Within r2SCAN+rVV10, the reaction Hf(MeCp)2Me(OMe) → C14H19HfO* + H* (by C-H scission; Hf(MeCp)2Me(OMe) = methoxo(methyl)bis(methylcyclopentadienyl)hafnium) at a full inhibitor layer of bis(dimethylamino)dimethylsilane (bound by SiMe2(NMe2)2 → SiC4H12N* + C2H6N*; 1.3 per nm²) on clean (110) surface of tungsten (cell footprint 1.48 nm²) (remark: the inhibitors move aside, over an unknown barrier) is found to have a Bader atomic charge of the C atom taking part in the reaction, at the transition state of 0.40 e and a Bader atomic charge of the H atom taking part in the reaction, at the transition state of -0.20 e. Within r2SCAN+rVV10, the reaction SiH3* → SiH2* + H* (decomposition of an adsorbed fragment; the group's H moves to a surface C atom that is two bonds from its site) at two neighbouring top atoms (C-SiH3 and bare C) on otherwise H-covered (000-1) surface of 4H-SiC (cell cross-section 0.98 nm² parallel to the surface) is found to have a Bader atomic charge Q(C) of the reacting atom in the transition-state structure of -2.30 e, a Bader atomic charge Q(Si) of the reacting atom in the transition-state structure of 2.46 e and a Bader atomic charge Q(H) of the reacting atom in the transition-state structure of -0.30 e. The reaction [C2HN3]H* + RuO4 → [C2HN3]ORuO2(OH)* at a full inhibitor layer of 1,2,4-triazole (bound by triazole + OH* → C2H2N3* + H2O; 3.4 per nm²) on amorphous SiO2 with 4.1 OH per 100 Å² of surface (cell footprint 1.45 nm²) was studied in r2SCAN+rVV10 (remark: one patch of a glass that a learned potential made; the slab has a lower form), where its Bader atomic charge of the C atom taking part in the reaction, at the transition state equals 0.99 e and its Bader atomic charge of the H atom taking part in the reaction, at the transition state equals 0.27 e. Within r2SCAN+rVV10, the reaction Hf(MeCp)2Me(OMe) → C14H19HfO* + H* (by C-H scission; Hf(MeCp)2Me(OMe) = methoxo(methyl)bis(methylcyclopentadienyl)hafnium) at a full inhibitor layer of aniline (bound by aniline → C6H6N* + ½ H2; 1.9 per nm²), less one molecule per cell, on clean (0001) surface of ruthenium (cell footprint 1.57 nm²) (remark: an unconfirmed saddle; other bonds change too) is found to have a Bader atomic charge of the C atom taking part in the reaction, at the transition state of -0.44 e and a Bader atomic charge of the H atom taking part in the reaction, at the transition state of -0.03 e. Within r2SCAN+rVV10, the reaction Hf(NEtMe)4 → C12H31HfN4* + H* (by C-H scission; Hf(NEtMe)4 = tetrakis(ethylmethylamido)hafnium) at a full inhibitor layer of butanethiol (bound by BuSH → C4H9S* + ½ H2; 6.1 per nm²), less one molecule per cell, on clean (111) surface of copper (cell footprint 1.48 nm²) (remark: an unconfirmed saddle) is found to have a Bader atomic charge of the C atom taking part in the reaction, at the transition state of -0.18 e and a Bader atomic charge of the H atom taking part in the reaction, at the transition state of -0.05 e. The reaction Hf(NMe2)4 → C8H23HfN4* + H* (by C-H scission; Hf(NMe2)4 = tetrakis(dimethylamido)hafnium) at a full inhibitor layer of pyridine (bound by pyridine → C5H4N* + ½ H2; 4.6 per nm²) on clean (110) surface of molybdenum (cell footprint 1.54 nm²) was studied in r2SCAN+rVV10, where its Bader atomic charge of the C atom taking part in the reaction, at the transition state equals 0.48 e and its Bader atomic charge of the H atom taking part in the reaction, at the transition state equals -0.30 e. The reaction Mo(PhEt)2 → C16H19Mo* + H* (by C-H scission; Mo(PhEt)2 = bis(ethylbenzene)molybdenum) on bare Pt(111) (1.07 nm² cell) was studied in r2SCAN+rVV10 (remark: crowded by its periodic images), where its Bader atomic charge of the C atom taking part in the reaction, at the transition state equals -0.04 e and its Bader atomic charge of the H atom taking part in the reaction, at the transition state equals 0.06 e. The reaction [CH2O3S]H* + RuO4 → [CH2O3S]ORuO2(OH)* at a full inhibitor layer of methanesulfonic acid (bound by MeSO3H + NH2* → CH3SO3* + NH3; 3.4 per nm²) on amorphous Si3N4 film surface with NH2 and NH site densities of 4.3 and 4.3 nm⁻², respectively (cell footprint 1.16 nm²) was studied in r2SCAN+rVV10 (remark: an unconfirmed saddle; one patch of a glass that a learned potential made; the slab has a lower form), where its Bader atomic charge of the C atom taking part in the reaction, at the transition state equals -0.20 e and its Bader atomic charge of the H atom taking part in the reaction, at the transition state equals 0.45 e.